{"formula": "KDyS2", "sg": "R-3m", "case": "(10-14) surface", "xc": "r2SCAN+rVV10", "remark": "4f levels left out", "depth of the valence band maximum below the vacuum level in semilocal DFT [eV]": 5.10, "semilocal EA [eV]": 2.49}
{"formula": "(110)-oriented MgPdTe surface", "sg": "F-43m", "xc": "r2SCAN", "Ead of H using r²SCAN [eV]": -0.07, "r2SCAN-calculated adsorption energy E_ads for OH [eV]": -1.04, "r²SCAN adsorption energy difference ΔE_H − ΔE_OH [eV]": 0.97}
{"formula": "Zr30Nb6C35Br", "sg": "Cm", "case": "no spin", "xc": "r2SCAN", "average volume per atom [Å³/atom]": 13}
{"formula": "CALYO", "sg": "I4mm", "xc": "r2SCAN+rVV10", "conduction-band effective mass [m_0]": 0.60}
{"formula": "Hf3SnN2", "sg": "P6_3/mmc", "xc": "r2SCAN", "average volume per atom [Å³/atom]": 15}
{"formula": "(10-10)-oriented wurtzite lithium iodide surface", "xc": "band alignment in G0W0 (on r2SCAN's bands)", "G₀W₀ ionisation potential (IP) [eV]": 8.60, "measured": "LiI (Fm-3m): ionisation energy = 7.3 eV (photoemission threshold)"}
{"formula": "(10-1)-oriented Ti5TaC3 surface", "sg": "C2/m", "xc": "r2SCAN", "γ_surf [J/m2]": 2.8}
{"formula": "Mo3Re2C", "sg": "P4132", "case": "compare: mixture", "xc": "RPBE", "V0 (RPBE) [Å³/atom]": 14.01, "energy of formation E_f at the RPBE level [eV atom⁻¹]": 0.010}
{"formula": "Ta6W5Ir", "sg": "Immm", "xc": "r2SCAN", "formation energy [eV atom⁻¹]": -0.2}
{"formula": "(001)-oriented Ba4Ag3In surface", "sg": "Pmm2", "xc": "r2SCAN", "remark": "on the first side of (001), N next to Ba, H to Ag and Ba", "activation barrier Ea for NH3(ads) dissociation calculated with the r2SCAN functional [eV]": 0.88, "NH3 dissociation barrier starting from the gas-phase molecule at the r2SCAN level [eV]": 0.35, "EFS(NH3 dissociation, adjacent fragments, r²SCAN) [eV]": -1.19, "ETS for NH3 dissociation in r2SCAN [eV]": 0.352}
{"formula": "(11-20)-oriented Cd4BeTe5 surface", "sg": "R3m", "xc": "band alignment in G0W0 (on r2SCAN's bands)", "G0W0 ionization potential of the most stable surface [eV]": 6.13, "electron affinity χ at the G_0W_0 level [eV]": 4.12}
{"formula": "Ni5O6", "sg": "C2/m", "xc": "r2SCAN+U", "remark": "the magnetic order is undecided", "maximum local magnetic moment [μ_B]": 1.66, "Js [T]": 0.22, "energy gain of the FM state over the most stable alternative spin configuration [meV per magnetic atom]": -46}
{"formula": "CoIr", "sg": "P-6m2", "xc": "r2SCAN", "bulk modulus [GPa]": 287}
{"formula": "(100)-oriented Zn3Al2S6 surface", "sg": "C2", "xc": "r2SCAN", "γ_surf [J/m2]": 0.7}
{"formula": "KReO4", "sg": "I41/a", "case": "(001) surface", "xc": "r2SCAN+rVV10", "remark": "about 1.2 eV less on a face of like energy", "semilocal EA [eV]": 3.50, "depth of the valence band maximum below the vacuum level in semilocal DFT [eV]": 8.01}
{"formula": "Zn3BeO4", "sg": "I-42m", "xc": "r2SCAN", "γ_(001) for the most stable termination [J/m2]": 1.834}
{"formula": "(10-10)-oriented Hf2ZnN surface", "sg": "P6_3/mmc", "xc": "r2SCAN", "γ_surf [J/m2]": 1.7}
{"formula": "InAlP2", "sg": "P-4m2", "xc": "r2SCAN", "average volume per atom [Å³/atom]": 23}
{"formula": "(0001)-oriented ZnMoN2 surface", "sg": "P6_3mc", "xc": "r2SCAN+rVV10", "γ_surf [J/m2]": 2.5}
{"formula": "(0001)-oriented ditungsten trinitride surface", "sg": "P6_3/mmc", "case": "slab: large", "xc": "the study of adsorption in HSE06+D4 (starting from r2SCAN's structures)", "O* adsorption energy ΔE_ads (hybrid DFT, HSE06+D4) [eV]": -1.113}
{"formula": "Ba2MnZn2As2O2", "sg": "I4/mmm", "xc": "r2SCAN", "formation energy [eV atom⁻¹]": -1.6}
{"formula": "TlAsO2", "sg": "Cc", "xc": "r2SCAN", "absolute CBM offset between spin channels [eV]": 0.00, "vertical energy gap from the conduction band edge to the next band up [eV]": 1.00, "minimum energy spacing between the highest and second-highest valence bands near the band edge [eV]": 0.35, "effective hole mass mh* along the direction of smallest mass [m_0]": 2.41, "effective hole mass mh* along the direction of largest mass [m_0]": 3.59, "energy separation between the VBM and the opposite-spin valence band edge [eV]": 0.00}
{"formula": "Ag8Cd4TiSi3S16", "sg": "I-4m2", "xc": "r2SCANh", "computed energy gap [eV]": 2.0}
{"formula": "FeGa8Si7O28", "sg": "P1", "xc": "PBE0", "computed energy gap [eV]": 3.3}
{"formula": "Tl2Pt2O7 pyrochlore", "xc": "r2SCAN", "ρ [g cm⁻³]": 11.44, "decomposition energy ΔEd (compound minus competing phases) [meV atom⁻¹]": -155, "atomization energy per atom [eV atom⁻¹]": 4.07}
{"formula": "(111)-oriented fcc indium surface", "xc": "r2SCAN", "γ_surf [J/m2]": 0.3, "measured": "In (I4/mmm): mean surface energy = 0.674 J/m² (high temperature, near melting point)"}
{"formula": "In36TcTe18Se17", "sg": "P3m1", "xc": "HSE06", "computed energy gap [eV]": 1.0}
{"formula": "Be4Te3Se", "sg": "P-4m2", "xc": "r2SCAN+rVV10", "Wulff shape elongation": 1, "equilibrium morphology flatness": 1.02, "Wulff area ratio A_{hkl}/A_total for the dominant form [%]": 68, "surface energy weighted by Wulff facet area fractions [J/m2]": 0.57, "5 nm particle formation energy [eV atom⁻¹]": -0.454, "ECS sphericity": 0.90}
{"formula": "(20-23)-oriented alpha-zirconium surface", "xc": "r2SCAN", "electron work function [eV]": 3.6, "measured": "Zr (P63/mmc): work function = 4.12 eV (thermionic emission)"}
{"formula": "MnIn3Al8Sb12", "sg": "P1", "xc": "HSE06", "computed energy gap [eV]": 0.0}
{"formula": "Ag4Ir3Re(SO4)8", "sg": "P-1", "xc": "r2SCAN", "formation energy [eV atom⁻¹]": -1.1}
{"formula": "Sc3AlN2", "sg": "P63/mmc", "case": "(10-10) surface", "xc": "r2SCAN", "remark": "on (10−10), next to Al and Sc", "EFS(H2 dissociation, adjacent fragments, r²SCAN) [eV]": -0.96}